Formula, Symmetry, Case, Theory, Remark, Result
YPd2O4, I41/a, r2SCAN structure, LAK, -, "product of bulk resistivity and electron mean free path for current along a, with constant mean free path 18.7 ×10⁻¹⁶ Ω m²; product of bulk resistivity and electron mean free path for current along c, with constant mean free path 2510 ×10⁻¹⁶ Ω m²; ρλ (constant λ, from direction-averaged σ) 28.0 ×10⁻¹⁶ Ω m²"
Ni2ZrSi2, "I4/mmm, No. 139", -, r²SCAN, not checked against measurements, "product of bulk resistivity and electron mean free path for current along a, with constant mean free path 11.7 ×10⁻¹⁶ Ω m²; product of bulk resistivity and electron mean free path for current along c, with constant mean free path 7.21 ×10⁻¹⁶ Ω m²; direction-averaged ρ₀λ product (constant mean free path approximation) 9.69 ×10⁻¹⁶ Ω m²"
Bi2Pb2Te5, "P-3m1, No. 164", r2SCAN-optimized geometry, GGA-PBEsol, "without dispersion, so weakly bound layers or chains may lie too far apart; its Fermi surface is small, so slight doping could change this greatly; it has a gap, or nearly one, in some functional, so may be no metal", "product of bulk resistivity and electron mean free path for current along a, with constant mean free path 224 ×10⁻¹⁶ Ω m²; product of bulk resistivity and electron mean free path for current along c, with constant mean free path 799 ×10⁻¹⁶ Ω m²; ρλ (constant λ, from direction-averaged σ) 295 ×10⁻¹⁶ Ω m²"
PdZr2Sb3, "P-4m2, No. 115", r2SCAN-optimized geometry, r²SCAN + SOC, -, "product of bulk resistivity and electron mean free path for current along a, with constant mean free path 15.2 ×10⁻¹⁶ Ω m²; product of bulk resistivity and electron mean free path for current along c, with constant mean free path 76.6 ×10⁻¹⁶ Ω m²; ρλ (constant λ, from direction-averaged σ) 20.7 ×10⁻¹⁶ Ω m²"
theta-tantalum nitride, -, -, LAK, not checked against measurements, "product of bulk resistivity and electron mean free path for current along a, with constant mean free path 241 ×10⁻¹⁶ Ω m²; product of bulk resistivity and electron mean free path for current along c, with constant mean free path 515 ×10⁻¹⁶ Ω m²; direction-averaged ρ₀λ product (constant mean free path approximation) 293 ×10⁻¹⁶ Ω m²"
Ir4MgBa2Ge4, "Cmcm, No. 63", "r²SCAN geometry, b < a < c setting", LAK, -, "product of bulk resistivity and electron mean free path for current along a, with constant mean free path 25.2 ×10⁻¹⁶ Ω m²; resistivity–mean free path product for transport along b, constant-λ approximation 175 ×10⁻¹⁶ Ω m²; product of bulk resistivity and electron mean free path for current along c, with constant mean free path 23.3 ×10⁻¹⁶ Ω m²; ρλ (constant λ, from direction-averaged σ) 34.0 ×10⁻¹⁶ Ω m²"
AuYGe, "P6_3mc, No. 186", r2SCAN-optimized geometry, r²SCAN, -, "product of bulk resistivity and electron mean free path for current along a, with constant mean free path 108 ×10⁻¹⁶ Ω m²; product of bulk resistivity and electron mean free path for current along c, with constant mean free path 277 ×10⁻¹⁶ Ω m²; ρλ (constant λ, from direction-averaged σ) 136 ×10⁻¹⁶ Ω m²"
Ag2SrGe2, "I4/mmm, No. 139", -, TASK, not checked against measurements, "product of bulk resistivity and electron mean free path for current along a, with constant mean free path 18.8 ×10⁻¹⁶ Ω m²; product of bulk resistivity and electron mean free path for current along c, with constant mean free path 12.2 ×10⁻¹⁶ Ω m²; direction-averaged ρ₀λ product (constant mean free path approximation) 16.0 ×10⁻¹⁶ Ω m²"
Hf3Si2, "P4/mbm, No. 127", r2SCAN-optimized geometry, r²SCAN, -, "product of bulk resistivity and electron mean free path for current along a, with constant mean free path 17.0 ×10⁻¹⁶ Ω m²; product of bulk resistivity and electron mean free path for current along c, with constant mean free path 11.6 ×10⁻¹⁶ Ω m²; ρλ (constant λ, from direction-averaged σ) 14.7 ×10⁻¹⁶ Ω m²"
Ag, Fm-3m, -, RPBE, not checked against measurements, ρλ at constant λ 8.91 ×10⁻¹⁶ Ω m²
ThSi2-type barium digermanide, -, r2SCAN-optimized geometry, LAK, -, "product of bulk resistivity and electron mean free path for current along a, with constant mean free path 27.7 ×10⁻¹⁶ Ω m²; product of bulk resistivity and electron mean free path for current along c, with constant mean free path 43.8 ×10⁻¹⁶ Ω m²; ρλ (constant λ, from direction-averaged σ) 31.6 ×10⁻¹⁶ Ω m²"
Ta5N6, P63/mcm, r2SCAN structure, HSE, -, "product of bulk resistivity and electron mean free path for current along a, with constant mean free path 21.7 ×10⁻¹⁶ Ω m²; product of bulk resistivity and electron mean free path for current along c, with constant mean free path 13.7 ×10⁻¹⁶ Ω m²; ρλ (constant λ, from direction-averaged σ) 18.2 ×10⁻¹⁶ Ω m²"